DFT results

- tetragonal NaV4O8 (space group I-4, no. 82), element: Na: r2SCAN mean voltage of taking out all its Na 2.89 V